DFT results

O-vacancy–2H complex near the interface of an amorphous HfO2 overlayer on monolayer WS2, 1.1 Å into the amorphous HfO2 from interface 1 by HISS (remark: one site in one model; one charge is only metastable; the passivant doesn't stay bonded at the defect; the defect moves or rebonds away from this site; the same calculation in HSE06 missed its lab check) => (+4/+3) charge transition level above the VBM of monolayer WS2 3.20 eV